| formula | case | functional | remark | result |
|---|---|---|---|---|
| amorphous In-Zn oxide (In:Zn = 1:5) | O atom (bonded to 1 In and 3 Zn; 3.94 Å from the defect) at interstitial H (charge -1; as a hydroxyl; nearest metals Zn at 2.3 Å, Zn at 2.3 Å, Zn at 2.6 Å, Zn at 2.7 Å and Zn at 2.9 Å) | r2SCAN meta-GGA | such values missed their lab check; a learned potential made the glass; it may ionize in a larger cell; metals trap two of the electrons, and in HSE06 such forms are almost never as stable as charge +1 | ¹⁷O C_Q 2.65 MHz; asymmetry parameter of the nuclear quadrupole interaction 0.40 |
| amorphous In-Zn-O with In:Zn = 1:3 | O atom (bonded to 1 In and 3 Zn; 3.82 Å from the defect) at an O vacancy (charge 0; the missing O was bonded to 1 In and 3 Zn; nearest metals Zn at 1.4 Å, Zn at 1.8 Å, In at 2.0 Å, Zn at 2.5 Å and Zn at 3.1 Å) | r2SCAN meta-GGA | such values missed their lab check; a learned potential made the glass; the structure isn't a minimum in HSE06 | ¹⁷O C_Q 5.37 MHz; asymmetry parameter of the nuclear quadrupole interaction 0.82 |
| amorphous phase of InGaZnO4 (270 K/ps quench) | O atom (bonded to 2 In and 1 Ga; 2.49 Å from the defect) at an O vacancy (charge +2; the missing O was bonded to 2 In and 2 Zn; nearest metals In at 2.2 Å, In at 2.4 Å, Zn at 2.7 Å, Zn at 2.9 Å and Zn at 3.1 Å) | HSE06 on r2SCAN geometries | such values missed their lab check; a learned potential made the glass | ¹⁷O C_Q 4.71 MHz |
| amorphous In-Zn-O with In:Zn = 1:1 | O atom (bonded to 3 In and 1 Zn; 3.02 Å from the defect) at interstitial H (charge -1; as H on metal; nearest metals Zn at 1.6 Å, In at 2.1 Å, In at 2.3 Å, Zn at 2.6 Å and Zn at 3.1 Å) | LAK on r2SCAN geometries | such values missed their lab check; a learned potential made the glass; usually not the lowest form at this charge; includes a lasting rearrangement of the glass | ¹⁷O C_Q 1.86 MHz |
| amorphous In-Ga-Zn oxide (In:Ga:Zn = 10:1:1) | O atom (bonded to 3 In and 1 Zn; 3.42 Å from the defect) at an O vacancy (charge +2; the missing O was bonded to 3 In; nearest metals In at 2.4 Å, In at 2.6 Å, In at 2.9 Å, In at 2.9 Å and Zn at 3.2 Å) | LAK on r2SCAN geometries | such values missed their lab check; a learned potential made the glass | ¹⁷O C_Q -2.25 MHz |
| amorphous In-Ga-O with In:Ga = 3:1 | O atom (bonded to 4 In; 3.22 Å from the defect) at an O vacancy holding one H (charge -1; as H on metal; the missing O was bonded to 3 In and 1 Ga; nearest metals Ga at 1.6 Å, In at 2.3 Å, In at 2.6 Å, In at 3.0 Å and In at 3.6 Å) | LAK on r2SCAN geometries | such values missed their lab check; a learned potential made the glass; it may ionize in a larger cell; metals trap two of the electrons, and in HSE06 such forms are almost never as stable as charge +1 | ¹⁷O C_Q -2.10 MHz |
| amorphous In-Ga-Zn oxide (In:Ga:Zn = 1:3:2) | O atom (bonded to 3 Ga; 2.79 Å from the defect) at an O vacancy holding one H (charge +1; as H on metal; the missing O was bonded to 1 In and 2 Ga; nearest metals Ga at 1.8 Å, In at 2.1 Å, Ga at 2.8 Å, Ga at 3.2 Å and Ga at 3.2 Å) | r2SCAN meta-GGA | such values missed their lab check; a learned potential made the glass | ¹⁷O C_Q 5.14 MHz; asymmetry parameter of the nuclear quadrupole interaction 0.16 |
| amorphous indium gallium zinc oxide with an atomic ratio of In:Ga:Zn = 4:1:1 | O atom (bonded to 2 In and 2 Ga; 2.77 Å from the defect) at an O vacancy holding one H (charge -1; as H on metal; the missing O was bonded to 3 In and 1 Zn; nearest metals Ga at 1.7 Å, In at 1.7 Å, In at 2.5 Å, In at 2.9 Å and Zn at 3.2 Å) | LAK on r2SCAN geometries | such values missed their lab check; a learned potential made the glass; metals trap two of the electrons, and in HSE06 such forms are almost never as stable as charge +1 | ¹⁷O C_Q 2.64 MHz |
| amorphous Ga-Zn-O with Ga:Zn = 5:1 | O atom (bonded to 3 Ga; 2.90 Å from the defect) at an O vacancy holding one H (charge -1; as H on metal; the missing O was bonded to 2 Ga and 2 Zn; nearest metals Ga at 1.4 Å, Ga at 1.7 Å, Ga at 2.1 Å, Ga at 3.0 Å and Ga at 3.6 Å) | r2SCAN meta-GGA | such values missed their lab check; a learned potential made the glass; metals trap two of the electrons, and in HSE06 such forms are almost never as stable as charge +1 | ¹⁷O C_Q 6.54 MHz; asymmetry parameter of the nuclear quadrupole interaction 0.05 |
| amorphous indium gallium zinc oxide with an atomic ratio of In:Ga:Zn = 3:1:2 | O atom (bonded to 2 In, 1 Ga and 1 Zn; 3.59 Å from the defect) at an O vacancy (charge +2; the missing O was bonded to 1 In, 1 Ga and 2 Zn; nearest metals Zn at 2.0 Å, Zn at 2.3 Å, In at 2.6 Å, Ga at 2.6 Å and In at 3.3 Å) | LAK on r2SCAN geometries | such values missed their lab check; a learned potential made the glass | ¹⁷O C_Q 1.49 MHz |
| amorphous indium gallium zinc oxide with an atomic ratio of In:Ga:Zn = 1:4:1 | O atom (bonded to 2 In and 1 Ga; 3.23 Å from the defect) at interstitial H (charge +1; as a hydroxyl; nearest metals Ga at 2.5 Å, Zn at 2.5 Å, In at 3.0 Å, Ga at 3.4 Å and In at 3.4 Å) | HSE06 on r2SCAN geometries | such values missed their lab check; a learned potential made the glass | ¹⁷O C_Q 6.57 MHz |
| amorphous In-Ga-Zn oxide (In:Ga:Zn = 5:1:3) | O atom (bonded to 3 In and 1 Ga at 1.85 to 2.41 Å), defect-free, quenched sample 4 | r2SCAN with semicore states | such values missed their lab check; a learned potential made the glass | ¹⁷O C_Q -2.72 MHz |
| amorphous In-Zn-O with In:Zn = 5:1 | O atom (bonded to 4 In; to 3 In without the defect; 2.31 Å from the defect) at an O vacancy (charge +2; the missing O was bonded to 4 In; nearest metals In at 2.1 Å, In at 2.2 Å, In at 2.3 Å, In at 2.3 Å and In at 3.4 Å) | r2SCAN meta-GGA | such values missed their lab check; a learned potential made the glass; includes a lasting rearrangement of the glass | ¹⁷O C_Q 4.33 MHz; asymmetry parameter of the nuclear quadrupole interaction 0.72 |
| amorphous In-Ga-O with In:Ga = 1:2 | O atom (bonded to 1 In and 2 Ga; 2.29 Å from the defect) at an O vacancy (charge 0; the missing O was bonded to 1 In and 3 Ga; nearest metals In at 1.8 Å, Ga at 1.9 Å, Ga at 2.3 Å, Ga at 2.3 Å and Ga at 3.2 Å) | LAK on r2SCAN geometries | such values missed their lab check; a learned potential made the glass | ¹⁷O C_Q -3.52 MHz |
| amorphous In-Ga-Zn oxide (In:Ga:Zn = 2:1:1) | O atom (bonded to 3 In and 1 Zn; 3.24 Å from the defect) at an O vacancy holding one H (charge +1; as H on metal; the missing O was bonded to 3 In and 1 Zn; nearest metals In at 1.9 Å, In at 2.5 Å, Zn at 2.6 Å, In at 2.7 Å and In at 3.3 Å) | HSE06 on r2SCAN geometries | such values missed their lab check; a learned potential made the glass; includes a lasting rearrangement of the glass | ¹⁷O C_Q 2.60 MHz |
| amorphous indium gallium zinc oxide with an atomic ratio of In:Ga:Zn = 3:1:1 | O atom (bonded to 3 In and 1 Ga; 2.81 Å from the defect) at an O vacancy holding one H (charge +1; as H on metal; the missing O was bonded to 2 In and 2 Zn; nearest metals Zn at 1.8 Å, In at 2.2 Å, Zn at 2.6 Å, In at 3.1 Å and Ga at 3.1 Å) | LAK on r2SCAN geometries | such values missed their lab check; a learned potential made the glass | ¹⁷O C_Q 1.96 MHz |
| amorphous In-Ga-Zn oxide (In:Ga:Zn = 1:1:4) | O atom (bonded to 3 Zn at 1.86 to 1.88 Å), defect-free, quenched sample 2 | r2SCAN with semicore states | such values missed their lab check; a learned potential made the glass | ¹⁷O C_Q 4.61 MHz |
| non-crystalline In2O3 | O atom (bonded to 4 In; 2.68 Å from the defect) at interstitial H (charge -1; as H on metal; nearest metals In at 1.8 Å, In at 2.3 Å, In at 2.5 Å, In at 2.5 Å and In at 3.2 Å) | LAK on r2SCAN geometries | such values missed their lab check; a learned potential made the glass; usually not the lowest form at this charge | ¹⁷O C_Q -1.58 MHz |
| amorphous indium gallium zinc oxide with an atomic ratio of In:Ga:Zn = 4:2:3 | O atom (bonded to 2 In and 2 Zn at 1.98 to 2.13 Å), pristine, quenched model 4 | HSE06 on r2SCAN geometries | such values missed their lab check; a learned potential made the glass | ¹⁷O C_Q 3.29 MHz |
| amorphous In-Zn-O with In:Zn = 2:1 | O atom (bonded to 4 In; 4.00 Å from the defect) at an O vacancy holding two H (charge 0; as two H on metals; the missing O was bonded to 4 In; nearest metals In at 2.1 Å, In at 2.2 Å, In at 2.7 Å, In at 3.0 Å and In at 3.5 Å) | HSE06 on r2SCAN geometries | such values missed their lab check; a learned potential made the glass; the structure isn't a minimum in HSE06 | ¹⁷O C_Q 1.99 MHz |
| amorphous Ga-Zn-O with Ga:Zn = 1:1 | O atom (bonded to 1 Ga and 2 Zn; 2.41 Å from the defect) at interstitial H (charge -1; as a hydroxyl; nearest metals Zn at 2.3 Å, Ga at 2.3 Å, Ga at 2.5 Å, Ga at 3.2 Å and Zn at 3.3 Å) | HSE06 on r2SCAN geometries | such values missed their lab check; a learned potential made the glass; it may ionize in a larger cell; metals trap two of the electrons, and in HSE06 such forms are almost never as stable as charge +1; includes a lasting rearrangement of the glass | ¹⁷O C_Q 6.14 MHz |
| amorphous In-Ga-O with In:Ga = 1:5 | O atom (neighbours Ga at 1.86 Å (which has 5 O), Ga at 1.91 Å (3 O), Ga at 1.95 Å (5 O); 2.29 Å from the defect) at an O vacancy holding one H (charge -1; as H on metal; the missing O was bonded to 3 Ga; nearest metals Ga at 1.9 Å, Ga at 2.0 Å, Ga at 2.6 Å, Ga at 3.2 Å and Ga at 3.4 Å) | r2SCAN meta-GGA | such values missed their lab check; a learned potential made the glass; metals trap two of the electrons, and in HSE06 such forms are almost never as stable as charge +1 | ¹⁷O C_Q 3.41 MHz; asymmetry parameter of the nuclear quadrupole interaction 0.39 |